DFT results

* HfZrN2 [No. 166], neutral N monovacancy, simulation box of 28 atoms: r2SCAN mean outward shift of the defect site's first shell of neighbours 0.038 Å, largest shift of a host atom 0.046 Å
* HfRu2IrO8 [Pmmm], neutral O vacancy (next to 1 Hf and 2 Ru), 24-atom cell: PBE mean outward shift of the defect site's first shell of neighbours -0.007 Å, largest shift of a host atom 0.119 Å